Calculations on Cs3Lu2Mg2Cl13 (C2, No. 5) with DFT-HSE06 yield a computed electronic band gap of 6.3 eV.

With DFT-r2SCAN, we obtain for Y12Co6Pb (Im-3, No. 204) a computed electronic band gap of 0.0 eV.

Calculations on BeMoO4 (P63mc) with DFT-HSE06 yield a computed electronic band gap of 5.5 eV.

With DFT-r2SCAN, we obtain for vulcanite CuTe (Pmmn) a computed electronic band gap of 0.0 eV.

Calculations on NaMn2F6 (P1) with r²SCAN+U yield a computed electronic band gap of 0.0 eV.

Calculations on Ce2Pt (Pnma) with DFT-r2SCAN yield a computed electronic band gap of 0.0 eV.

Calculations on AgVCl6 (R-3, No. 148) with DFT-HSE06 yield a computed electronic band gap of 1.2 eV.

Calculations on KLuTe2 (P63/mmc) with DFT-HSE06 yield a computed electronic band gap of 2.0 eV.

With DFT-PBE, we obtain for K4ZnP2 (R-3m, No. 166) a computed electronic band gap of 0.9 eV.

With DFT-HSE06, we obtain for PdAu2O4 (I41/a, No. 88) a computed electronic band gap of 1.5 eV.

With DFT-HSE06, we obtain for NaBeBO3 (P-1) a computed electronic band gap of 6.6 eV.

With DFT-r2SCAN, we obtain for Ca3Lu (Pm-3m, No. 221) a computed electronic band gap of 0.0 eV.

Calculations on Na4CoO4 (P-421c) with r²SCANh yield a computed electronic band gap of 2.5 eV.

With DFT-r2SCAN, we obtain for Li2SO4·H2O (P21, No. 4) a computed electronic band gap of 6.5 eV.

Calculations on magnesium metaborate (MgB2O4) (C2/c, No. 15) with DFT-r2SCAN yield a computed electronic band gap of 7.6 eV.

Calculations on RbBiTe2 (R-3m, No. 166) with DFT-HSE06 yield a computed electronic band gap of 1.6 eV.